pristine AlN (10-10) facet, C atom (in C2H7Si; bonded to 3 H and Si; one of 2 alike) of reacted SiHMe3 (split into C2H7Si (on Al and N) and CH3 (on Al)), 1.08 nm⁻² coverage by PBEsol ΔSCF on r2SCAN+rVV10 geometries (remark: not checked against measurements; other products may be lower) => core-level C 1s binding-energy shift (relative to C bonded to 3 H and Si in gaseous SiHMe3) -0.78 eV
H2S on O-precovered Ru(0001) (quarter monolayer, hcp hollows, 2×2 periodicity), intact molecule, surface coverage 0.99 nm^-2 by rev-vdW-DF2 (remark: not checked against measurements) => Ead (negative values indicate attraction to the surface) -1.29 eV
vacancy on the Au sublattice at the Al/Au-terminated (10-1) facet of AuAl (P21/m), ideal bulk cut, most stable termination, unit cell with β = 92° by r2SCAN + transition-state theory with r2SCAN vibrations (remark: this method missed its lab check on pure metals' adatoms; a lower path may exist; this ideal face wouldn't be stable in equilibrium) => log10 of the [010]-direction defect diffusion coefficient in cm²/s at 300 °C -6.7, decimal logarithm of the thickness-weighted surface mass diffusivity δD in cm³/s at 100 °C, [010] direction, in the stoichiometric crystal -24.8, decimal logarithm of the thickness-weighted surface mass diffusivity δD in cm³/s at 300 °C, [010] direction, in the stoichiometric crystal -19.8, decimal logarithm of the thickness-weighted surface mass diffusivity δD in cm³/s at 400 °C, [010] direction, in the stoichiometric crystal -18.5
HCOOH/W(110) adsorption system by r2SCAN+rVV10//rev-vdW-DF2 (remark: the same calculation in rev-vdW-DF2 missed its lab check on binding energies) => G_ads (harmonic), 10 Pa, 200 °C -0.77 eV, G_ads (harmonic), 10 Pa, 300 °C -0.49 eV, G_ads (harmonic), 10 Pa, 400 °C -0.22 eV
LaCu2 (P6/mmm) by RPBE (remark: not checked against measurements) => areal ballistic conductance for transport normal to the (0001) plane 0.474 ×10¹⁵ S/m², areal ballistic conductance for transport normal to the (10-10) plane 0.669 ×10¹⁵ S/m², areal ballistic conductance for transport normal to the (11-20) plane 0.694 ×10¹⁵ S/m², areal ballistic conductance for transport normal to the (10-11) plane 0.620 ×10¹⁵ S/m², ⟨G/A⟩ in the ballistic limit, averaged over all plane normals 0.637 ×10¹⁵ S/m²
a-Al2O3 with OH coverage of 7.2 nm⁻², S atom (bonded to 3 O and C) of intact adsorbed MeSO3H, 0.90 nm⁻² coverage by r2SCAN ΔSCF on r2SCAN+rVV10 geometries (remark: not checked against measurements; one small patch, and a learned potential made the glass; the surface is metastable, as it has a lower form; at best metastable, as a reacted form is lower) => S 2p3/2 core-level shift relative to S bonded to 3 O and C in gas-phase MeSO3H -0.52 eV, initial-state part of the S 2p3/2 shift (relative to S bonded to 3 O and C in gaseous MeSO3H) 0.46 eV, final-state (screening) part of the S 2p3/2 shift (relative to S bonded to 3 O and C in gaseous MeSO3H) -0.98 eV
H-containing amorphous SiBCN (8 at.% H, simulated as Si28B24N54C8H10), reaction Si-N + HF → Si-F + H-N of one molecule with one Si-N bond, in the product state for one representative 1.78 Å Si–N bond, attacked Si initially coordinated by 4 N, leaving N by 3 Si at 111° and 122° to that bond by r2SCAN+rVV10 (remark: the glass is a bond-switching model) => distance of the departing nitrogen atom from the attacked silicon atom 2.99 angstrom, Si–F distance (attacked atom to the molecule's F) 1.65 angstrom, F–H distance (F from the molecule, H the transferred atom) 2.62 angstrom, N···H distance (leaving atom to transferred atom) 1.02 angstrom
gaseous BH3(NH3), name: amminetrihydridoboron by r2SCAN-D4//ωB97X-D3(BJ) (remark: not checked against measurements) => vertical IE 10.38 eV, adiabatic ionization potential 8.94 eV
oxygen vacancy (V_O) close to the interface between amorphous HfO2 and amorphous SiO2, 5.4 Å into the amorphous SiO2 from interface 1, total charge +1, reaction: Si-H-Si → Si-Si + H on a nearby anion by HSE06 + transition-state theory with a kT/h prefactor (remark: one path at one site in one model; not checked against measurements) => log10(kf/s⁻¹) with zero-point energy correction at 125 °C -12.4, log10(kf/s⁻¹) with zero-point energy correction at 400 °C -1.8, log10 of the ZPE-corrected reverse rate constant in s⁻¹ at 125 °C -14.8, log10 of the ZPE-corrected reverse rate constant in s⁻¹ at 400 °C -3.3
fcc rhodium (111) surface beneath a thin melt-quenched layer of Al2O3, 50 atoms/nm² layer, averaged over 2 samples, 100 Å² surface cell by DFT-r2SCAN (remark: a learned potential made the layer) => d_Rh-Al (mean, added atom–substrate bonds) 2.85 angstrom, d_Rh-O (mean, added atom–substrate bonds) 2.19 angstrom
bare Cu(111) substrate, ordered monolayer of the thiol C12H23F3S (R-SH → RS* + ½ H2, R = 12,12,12-trifluorododecyl), molecules packed at 3.64 per nm², 1 to a cell by BEEF-vdW on rev-vdW-DF2 geometries (remark: this kind of calculation missed its lab check; without the metal adatoms that real thiolates bind; such changes were mostly too negative) => ΔΦ 0.44 eV
As2Se3 (#12), Zr incorporated on the As sublattice, Wyckoff letter i, multiplicity 4, bonded to 6 Se, mean bond length 2.68 Å by DD-RSH-CAM => nearest-neighbour Zr–Se distance, charge state +1 2.61 angstrom, Zr dopant offset from the lattice site at q = +1 0.11 angstrom, nearest-neighbour Zr–Se distance, charge state -1 2.58 angstrom, Zr dopant offset from the lattice site at q = -1 0.14 angstrom
amorphous InGaO_x (In/Ga = 1/5), O atom (bonded to 3 Ga; 2.85 Å from the defect) at an O vacancy (charge +2; the missing O was bonded to 3 Ga; nearest metals Ga at 2.0 Å, Ga at 2.1 Å, Ga at 2.5 Å, In at 3.0 Å and Ga at 3.3 Å) by DFT-r2SCAN (remark: such values missed their lab check; a learned potential made the glass) => nuclear quadrupole coupling constant C_Q of ¹⁷O 5.71 MHz, electric field gradient asymmetry parameter 0.18
Si(100)-(2×1), with one OH and one H on each dimer, and every OH on the same side of the row, O atom (in CH4O2S, which has no bond to the surface; bonded to S) of reacted MeSO3H (split into CH4O2S (with no bond to the surface) and O (on Si)), coverage 0.85 per nm² by PBEsol ΔSCF on r2SCAN+rVV10 geometries (remark: not checked against measurements; other products may be lower) => ΔEB(O 1s) vs. S-bound O in CH3SO3H(g) -3.12 eV
Al3Zr (#139), Al antisite on the Zr site, D0₂₃ structure by PBEsol + dilute-defect thermodynamics with r2SCAN vibrations (remark: not checked against measurements) => log10 ceq (per lattice site) at 400 °C, stoichiometric composition -12.8, log10 ceq (per lattice site) at 400 °C, Al-rich by 0.2 at.% -2.7, log10 ceq (per lattice site) at 400 °C, Zr-rich by 0.2 at.% -21.7
the aqueous equilibrium [Si(C2O4)2(H2O)2] ⇌ [Si(C2O4)2(OH)(H2O)]⁻ + H⁺, ligand, in any protonation state: oxalate by DLPNO-CCSD(T)/CBS//B3LYP-D4 plus ωB97M-V/SMD solvation with no outer waters and a literature proton hydration energy (remark: the same calculation in ωB97M-V/SMD missed its lab check; the method's mean absolute error on like measurements is 4.4 log units) => ionisation constant pKa at 25 °C -8.0
gas-phase reaction In(iPrCp) → In + iPrCp by a collision-limit estimate on r2SCAN-D4//PBE0-D3(BJ) (remark: not checked against measurements; spin-orbit coupling is treated only roughly) => upper-limit estimate of log10(k∞ / s⁻¹) at T = 200 °C -15.2, upper-limit estimate of log10(k∞ / s⁻¹) at T = 300 °C -9.6, upper-limit estimate of log10(k∞ / s⁻¹) at T = 400 °C -5.7
bare non-crystalline InGaZnO4, Cl atom (bonded to Ga of the surface) of reacted BCl3 (split into BCl2 (on O and Zn) and Cl (on Ga)), 0.86 nm⁻² coverage by r2SCAN on r2SCAN+rVV10 geometries (remark: one small patch, and a learned potential made the glass; other products may be lower) => Bader atomic charge q(Cl) in the electronic ground state -0.57 e, Cl Bader charge (core-hole state, incl. hole charge) 0.12 e, adsorbate's uptake of Bader electrons in response to core ionisation (overstates the charge transfer) 0.27
hydrogenated amorphous silicon carbonitride (a-SiCN:H, 21 at.% H, Si46N32C26H28 cell), one CO molecule, at the limiting constriction of one cell, ringed by 11 Si, 7 C and 4 N atoms, centre 1.87 Å from the nearest atom of the unperturbed matrix, nearest contact O–H at 2.07 Å by transition-state theory on r2SCAN+rVV10 (remark: not checked against measurements; the glass is a bond-switching model; for the intact gas, which may also react with the glass; uncertain by an order of magnitude or more; a real film may be far more permeable) => log10 of that cell's dilute-gas permeability in mol/(m s Pa) at 25 °C -24.2, log10 of that cell's dilute-gas permeability in mol/(m s Pa) at 200 °C -20.8, log10 of that cell's dilute-gas permeability in mol/(m s Pa) at 400 °C -19.1
a-In2O3, O atom (bonded to 4 In; 3.48 Å from the defect) at interstitial H (charge +1; as a hydroxyl; nearest metals In at 2.5 Å, In at 2.6 Å, In at 2.7 Å, In at 2.7 Å and In at 2.7 Å) by DFT-r2SCAN (remark: such values missed their lab check; a learned potential made the glass) => nuclear quadrupole coupling constant C_Q of ¹⁷O -2.38 MHz, electric field gradient asymmetry parameter 0.86
the fcc Cu(111) / about 15 Å of melt-quenched TaN / fcc Cu(111) junction, mean of 3 small samples, listed from the bottom up, close-packed rows parallel, the two leads aligned by DFT-r2SCAN (remark: this method missed its lab check; a learned potential made the glass) => rigid work of separation at the weakest rigid cut 2.66 J m-2, relaxed W_sep at the weakest rigid cut 2.26 J m-2
rutile MgF2, B interstitial by r2SCAN with HSE06 band edges (remark: a lower state may be missing; an unsure finite-size correction; a charge may not be stable) => ZPL energy for hole capture by the +2 charge state 5.45 eV, Franck-Condon shift dFC for capture of a hole by a center of charge +2 4.31 eV, mean phonon energy Eph for capture of a hole by the +2 charge state 67 meV, Huang–Rhys factor S (lower bound, hole capture, q = +2) 64.6, classical barrier ΔEb for non-radiative hole capture in the +2 charge state 0.07 eV
HfO2 (amorphous, initially bare) after HCl adsorption to a surface coverage of 10.0 per square nanometer, removal of one surface atom as HfCl4(g), surface area of 1.20 nm² per cell by RPBE//r2SCAN+rVV10 (remark: not checked against measurements; a rebuilt layer, which a real surface needn't reach; an upper bound; one patch of a glass that a learned potential made) => ΔE_rem (minimum over sites found, any ligands supplied by the surface) -0.02 eV
elementary step MoOCl4* → MoOCl3* + Cl* on the Si termination of tetragonal MoSi2(112) at 19.4 nm⁻² Mo precoverage, in-plane cell area 1.24 nm² by optB88-vdW//rev-vdW-DF2 (remark: the same calculation in rev-vdW-DF2 missed its lab check on clean surfaces' barriers; the surface itself rearranges; the layer rearranges into a lower form than its reference; an adsorbed state may be short-lived; it may split as it lands; the saddle has no imaginary mode on a rigid slab; an earlier saddle may be higher; the top lies below the separated reactants or products) => reaction barrier measured from the adsorbed reactant -0.06 eV
a Ga dangling bond (backed by three N) near the interface of Si3N4 on GaN(1-100), 0.7 Å into the GaN from interface 1, total charge 0, reaction: Ga• + H2 → Ga-H + H by RPBE (remark: one path at one site in one model; the end was held apart, and is no minimum; not checked against measurements) => reaction energy (negative = exothermic) 1.28 eV
cleavage of the MoH2F3–F bond in gas-phase MoH2F4 by PBE0-D3(BJ)//ωB97X-D3(BJ) (remark: not checked against measurements) => D_0 3.56 eV
amorphous indium gallium zinc oxide (In:Ga:Zn = 1:3:6 in atomic ratio) with interstitial hydrogen, S3 (154-atom structural model) by HISS (remark: a learned potential made the glass; the activation energy is too high, to judge by measurements) => minimax barrier for long-range diffusion starting at the lowest-energy site, charge state +1 1.42 eV
the gas-phase ligand exchange AlCl3 + Al(CH3)3 → Al(CH3)Cl2 + Al(CH3)2Cl by CCSD(T)//ωB97X-D3(BJ) (remark: not checked against measurements) => enthalpy change from reactants to products at 298 K -33.5 kJ mol⁻¹
(0001)-oriented β-Si3N4 covered by NH2 and NH species at respective areal densities of 6.0 and 6.0 per nm², etch step (*N)2(*NH)SiF + H2O(g) → (*N)2SiF(OH)···*NH2 (H2O adding across the Si-N back bond (to *NH); biaxially strained by +4%), simulation cell of 1.62 nm² by r2SCAN+rVV10 => Si-O distance at the transition state (a bond that the reaction forms) 1.91 Å, N-H distance at the transition state (a bond that the reaction forms) 1.31 Å, oxygen–hydrogen separation in the transition state for the bond that breaks 1.16 angstrom, lower-bound value of the transition structure's imaginary frequency 985 cm-1
CoAl(110) slab with one Ta atom substituted at the Co site 2.1 Å below its Al/Co-terminated surface by BEEF-vdW on rescaled rev-vdW-DF2 geometries (remark: the same calculation in rev-vdW-DF2 missed its lab check on pure metals; reference state: run without spin, though it may be magnetic) => ΔE_seg (this site minus the equivalent site at 4.1 Å depth) -1.36 eV
cubic Pt3Al, r²SCAN geometry by r2SCAN + Boltzmann transport with a constant mean free path (remark: this method missed its lab check; the lattice has imaginary phonons at 295 K in one or more functionals) => normal Hall coefficient at 295 K (low field, negative for n-type conduction) 1.96 ×10⁻¹⁰ m³/C
5-layer stack of InSe in AbbA BccB CaaC AbbA BccB stacking, stacking written from the bottom layer up, anion sites capitalized by HSE06 on r2SCAN+rVV10 geometries (remark: not checked against measurements) => valence band maximum at 0.09 of the way from Γ to M relative to the upper vacuum level -5.874 eV, layer 1 contribution to the VBM (layers counted from the bottom) 10 %, layer 2 contribution to the VBM (layers counted from the bottom) 25 %, layer 3 contribution to the VBM (layers counted from the bottom) 32 %, layer 4 contribution to the VBM (layers counted from the bottom) 24 %, layer 5 contribution to the VBM (layers counted from the bottom) 9 %